Calculated properties

formula; symmetry; system; method; remark; conduction band minimum below the vacuum level [eV]
AgSbS2; P2/c; (010) surface, 11.4 Å film; MS1; -; 3.60
Ge3Si(0 0 1) surface; P2_1/m, no. 11; film thickness: 13.0 Å, termination: H; r2SCAN+rVV10; -; 3.73
VMg4O5(0 0 1) surface; I4/m, no. 87; t_film = 8.5 Å; r2SCAN+D3(BJ)-ATM; not the ground state; 1.39
Cd3Zn2S5; Imm2; (100) surface, 7.9 Å film; DFT-PBEsol; -; 4.11
VMgO3(1 1 0) surface; Cmcm, no. 63; t_film = 9.3 Å; N12-SX; -; 2.15
Zn3Sr2O5; -; (010) surface slab, thickness: approx. 8 Å, indexing: ordered cell, substitution: Hg for outermost Zn; DFT (LDA); -; 4.21
PbFAt; -; lead-site germanium (Ge_{Pb}) in a sheet, site fraction 1/8; DFT-HSE06; doubtful; 4.13
hexagonal perovskite barium nickelate(11-20) surface; -; t_film = 5.6 Å; optB88-vdW; -; 3.28
lanthanum fluoride selenide (LaSeF); P6_3/mmc, no. 194; (11-20)-oriented surface, t_film = 6.3 Å; DFT-HSE06; -; 2.33
Sn3CdSe4(10-10) surface; R-3m, no. 166; t_film = 3.6 Å; WC; -; 4.45
B3P2As; P3m1; (11-20) surface, 8.1 Å film; DFT-r2SCAN; -; 4.94
ZrIn2I6; R-3, no. 148; 2D sheet, number of layers: 1; DFT (LDA); -; 4.25